First-principles data

## Ba4Os6O18Cl (I23, No. 197)
r2SCAN results
remark: metallic, and in good metals electrons carry most of the heat
B/G ratio: 2.19
longitudinal wave speed cL: 5.06 km s⁻¹
shear-wave speed cs: 2.70 km s⁻¹
average sound velocity: 3.01 km s⁻¹
θ_Debye: 369 K
glass limit of κ_lat: 0.99 W/m·K